Ca3SnSe4 [Pmmm, #47], neutral Ca-on-Sn antisite, 32-atom supercell by r²SCAN -> mean radial displacement of the defect's first coordination shell (positive outward) -0.032 Å, max. displacement of host atoms 0.035 Å
Hf3Zr2S9Se [Cm, #8], freestanding sheet, 1 layer thick by PBE0@PBE -> calculated smallest direct gap 2.783 eV
MgSiO3 (magnesium metasilicate) [C2/m, #12], neutral O vacancy (next to 1 Si), relative to the pure elements, supercell of 30 atoms by GGA-PBEsol -> defect formation enthalpy ΔHf 5.85 eV
CrF3 (chromium(III) fluoride) [R-3c, #167], neutral F self-interstitial, 32-atom supercell by SCAN -> net spin magnetisation per cell 23 Bohr magnetons, max. atomic spin moment ms 2.840 Bohr magnetons